## hydroxylated anatase TiO₂(001) slab with 4.7 terminally bound OH per nm² of surface, C atom (bonded to H and 2 C) of intact adsorbed acetylacetone (enol), adsorbed at an areal density of 0.78/nm²
PBEsol ΔSCF on r2SCAN+rVV10 geometries results
remark: the real surface's full reconstruction is left out
C 1s binding energy (referenced to the vacuum level of the adsorbate-free surface, calibrated to one measured line): 290.35 eV

## amorphous InGaZnO₄ with a surface OH density of 6.9 nm⁻², C atom (in C4H11O3Si; bonded to 3 H and C; one of 2 alike) of the adsorbed product of the step O-Si(OEt)3* + H2O → O-Si(OH)(OEt)2* + EtOH (earlier: Si(OEt)4 binds at O-H and loses OEt as EtOH), adsorbed at an areal density of 0.86/nm²
PBEsol ΔSCF on r2SCAN+rVV10 geometries results
remark: its lab check passed, but had no case like this; one small patch, and a learned potential made the glass; the surface is metastable, as it has a lower form; the product may have lower forms
C 1s binding energy (referenced to the vacuum level of the adsorbate-free surface, calibrated to one measured line): 289.08 eV

## OH-terminated α-cristobalite SiO₂(101) bearing 4.9 single Si–OH groups per square nanometer, C atom (bonded to 2 N and C; one of 2 alike) of intact adsorbed bis(N,N'-diisopropylacetamidinato)magnesium, adsorbed at an areal density of 0.61/nm²
r2SCAN ΔSCF on r2SCAN+rVV10 geometries results
remark: its lab check passed, but had no case like this; at best metastable, as a reacted form is lower
C 1s binding energy (referenced to the vacuum level of the adsorbate-free surface, calibrated to one measured line): 291.81 eV

## hydroxylated monoclinic ZrO2(-111), with 4.5 bridging OH per nm², C atom (in C7H10NZr; bonded to 3 H and N) of the adsorbed product of the step O-Zr(C5H5)(NMe2)2* → O-Zr(C5H5)(NMeCH2)* + HNMe2 (earlier: ZrCp(NMe2)3 binds at O-H and loses NMe2 as HNMe2), coverage 0.75 per nm²
r2SCAN ΔSCF on r2SCAN+rVV10 geometries results
remark: its lab check passed, but had no case like this; the product may have lower forms
C 1s binding energy (referenced to the vacuum level of the adsorbate-free surface, calibrated to one measured line): 290.06 eV

## bare In₀.₅Ga₀.₅As (110) substrate, C atom (bonded to O and 2 C, and to As of the surface) of intact adsorbed hexafluoroacetylacetone (enol), adsorbed at an areal density of 0.69/nm²
r2SCAN ΔSCF on r2SCAN+rVV10 geometries results
remark: its lab check passed, but had no case like this; the alloy is an ordered stand-in
C 1s binding energy (referenced to the vacuum level of the adsorbate-free surface, calibrated to one measured line): 291.56 eV

## bare Mo(110), C atom (in C2H6N; bonded to 3 H and N; one of 2 alike) of reacted W(NtBu)2(NMe2)2 (split into C10H24N3W (on Mo) and C2H6N (on Mo)), coverage 0.65 per nm²
RPBE ΔSCF on r2SCAN+rVV10 geometries results
remark: its lab check passed, but had no case like this; other products may be lower
C 1s binding energy (referenced to the Fermi level, calibrated to one measured line): 285.44 eV

## bare monoclinic HfO2(-111), C atom (in C9H17N2Zr; bonded to 3 H and N; 1.6 Å above the adsorbate-free surface's top heavy atom) of the adsorbed product of the step ZrCp(NMe2)3 → Zr(C5H5)(NMe2)2* + NMe2*, coverage 0.76 per nm²
r2SCAN ΔSCF on r2SCAN+rVV10 geometries results
remark: its lab check passed, but had no case like this; the product may have lower forms
C 1s binding energy (referenced to the vacuum level of the adsorbate-free surface, calibrated to one measured line): 291.07 eV

## hydroxylated bixbyite In₂O₃(111) surface with 3.4 bridging OH groups per nm², C atom (in C8H25HfN4; bonded to 3 H and N; one of 8 alike) of reacted Hf(NMe2)4 (turned into C8H25HfN4 (with H from the slab, on In and O)), adsorbed at an areal density of 0.56/nm²
HSE06 ΔSCF on r2SCAN+rVV10 geometries results
remark: its lab check passed, but had no case like this; other products may be lower
C 1s binding energy (referenced to the vacuum level of the adsorbate-free surface, calibrated to one measured line): 289.81 eV

## β-Si₃N₄(0001) surface with 6.0 F and 6.0 NH per nm², C atom (bonded to 3 H and O; one of 4 alike) of intact adsorbed Hf(OMe)4, adsorbed at an areal density of 0.67/nm²
r2SCAN ΔSCF on r2SCAN+rVV10 geometries results
remark: its lab check passed, but had no case like this; at best metastable, as a reacted form is lower
C 1s binding energy (referenced to the vacuum level of the adsorbate-free surface, calibrated to one measured line): 291.29 eV

## O-covered Ir(111) (0.25 ML, fcc sites, 2×2), C atom (in C4H12N2Si; bonded to 3 H and N; one of 4 alike) of reacted SiH2(NMe2)2 (split into C4H12N2Si (on Ir and O), H (on O) and H (on Ir)), adsorbed at an areal density of 0.98/nm²
PBEsol ΔSCF on r2SCAN+rVV10 geometries results
remark: its lab check passed, but had no case like this; other products may be lower; the hole is probably overscreened in this small cell
C 1s binding energy (referenced to the Fermi level, calibrated to one measured line): 285.82 eV

## bare TiN(100), C atom (in CH3AlCl; bonded to 3 H and Al) of the adsorbed product of the step AlMe2Cl → AlMeCl* + Me*, coverage 0.86 per nm²
r2SCAN ΔSCF on r2SCAN+rVV10 geometries results
remark: its lab check passed, but had no case like this; the program warned about the relaxation's electronic state; the product may have lower forms
C 1s binding energy (referenced to the Fermi level, calibrated to one measured line): 284.25 eV

## GaAs(110), with one OH on each top Ga and one H on each top As, C atom (in C2H6Al; bonded to 3 H and Al; one of 2 alike) of the adsorbed product of the step O-H* + AlMe3 → O-AlMe2* + CH4, coverage 0.74 per nm²
HSE06 ΔSCF on r2SCAN+rVV10 geometries results
remark: its lab check passed, but had no case like this; the surface is metastable, as it has a lower form; the product may have lower forms
C 1s binding energy (referenced to the vacuum level of the adsorbate-free surface, calibrated to one measured line): 287.55 eV

## p(2×2) asymmetric-dimer phase of clean Si₀.₅Ge₀.₅(100), C atom (bonded to H and 2 C) of intact adsorbed acetylacetone (enol), adsorbed at an areal density of 0.82/nm²
r2SCAN ΔSCF on r2SCAN+rVV10 geometries results
remark: one random arrangement of the alloy
C 1s binding energy (referenced to the vacuum level of the adsorbate-free surface, calibrated to one measured line): 288.94 eV

## hydroxylated α-Al2O3(0001), with 15.3 bridging OH per nm², C atom (in a molecule with no bond to the surface; bonded to 2 H and 2 C; one of 2 alike) of intact adsorbed 3-hexyne, coverage 0.73 per nm²
r2SCAN ΔSCF on r2SCAN+rVV10 geometries results
C 1s binding energy (referenced to the vacuum level of the adsorbate-free surface, calibrated to one measured line): 290.25 eV

## AlN(101̄0) with 1 ML of NH₂ on Al and 1 ML of H on N (1 ML = one per top-layer atom of that element), C atom (bonded to 3 H and Al; C-Al 2.00 Å; one of 2 alike) of intact adsorbed AlMe3, adsorbed at an areal density of 1.08/nm²
PBEsol ΔSCF on r2SCAN+rVV10 geometries results
remark: its lab check passed, but had no case like this
C 1s binding energy (referenced to the vacuum level of the adsorbate-free surface, calibrated to one measured line): 287.27 eV

## fluorinated bixbyite Y₂O₃(111) with a bridging fluorine density of 3.1 × 10¹⁴ cm⁻², C atom (in C2H5S; bonded to 2 H, C and S) of reacted EtSH (split into C2H5S (on Y) and H (on O)), adsorbed at an areal density of 0.52/nm²
PBEsol ΔSCF on r2SCAN+rVV10 geometries results
remark: its lab check passed, but had no case like this; other products may be lower
C 1s binding energy (referenced to the vacuum level of the adsorbate-free surface, calibrated to one measured line): 290.01 eV